Simulation summary

[AM05] tetragonal CCoLa₂Mg [P4/mmm, no. 123], iron on the cobalt site, 1 in every 6 substituted: average DOS within approximately ±0.4 eV of the Fermi level = 0.691 states/eV per atom